Calculated properties

r²SCAN run on orthorhombic sodium silver gold telluride Na₂AgAuTe₂ (Pmmn) finished: ΔE vs. P-6m2 order = 3.156 meV per atom